Computed values

According to GGA-PBEsol, CuLaPd (space group P-62m, no. 189) has a volume per atom of 20 Å3/atom.
At the SCAN level, AlB4P5 (space group Imm2, no. 44) (remark: doubtful: it includes the strain energy of another functional's geometry) shows an enthalpy of formation of -0.4 eV/atom.
At the GGA-PBEsol level, Al7PAs6 (space group R3m, no. 160) (under biaxial strain of +1% in the (0001) plane) shows a volume per atom of 23 Å3/atom.
According to r²SCAN+rVV10, β-PbO (space group Pbcm) (+3.6% biaxial strain in the (100) plane) (remark: doubtful) has a direction-averaged hole mass mh (harmonic mean) of 2.107 mₑ.
At the r²SCAN level, CaSb4 (space group P21/c, no. 14) shows a B0 of 30 GPa.
According to HSE12, Tl2TeO4 (space group I4/mmm) has a calculated band gap of 2.3 eV.
According to HSE, Sr4ZnCdGe4O2S12 (space group P-4, no. 81) has a B0 of 45 GPa.
According to PBE+U, ordered Gd3Ga0.2Al0.8 (space group R3, no. 146) has a volume per atom of 29 Å3/atom.